Simulation summary

Measurements on Cu2Te (phase not stated) find a formation enthalpy of -10 kcal/mol (298 K). DFT (LDA) gives Cu2Te (P-3m1) an E_f of 0.01 eV per atom.